First-principles data

* Mo(110) with one threefold-site O atom per two top-layer Mo atoms (2×1 periodicity), surface Mo atom (bonded to O and 10 Mo, and to C of the adsorbate; 1.0 Å below the adsorbate-free surface's top heavy atom) beside reacted GaEt3 (split into C4H10Ga (on O) and C2H5 (on Mo)), adsorbate coverage of 0.89 per nm²: PBEsol ΔSCF on r2SCAN+rVV10 geometries (remark: its lab check passed, but had no case like this; other products may be lower) Mo 3d5/2 core-level binding energy relative to E_F (calibrated against one experimental peak) 228.12 eV, ΔE_B(Mo 3d5/2) relative to the substrate line 0.23 eV